{"compound": "O12TeW3", "space_group": "Cm, monoclinic", "system": "5 GPa", "method": "MS2", "V/N [Å3/atom]": 13.5}
{"compound": "AlInO6Zn3", "space_group": "R3m, rhombohedral", "system": "3 GPa", "method": "PET-MAD-S 1.6 (machine-learned potential)", "V/N [Å3/atom]": 11.7}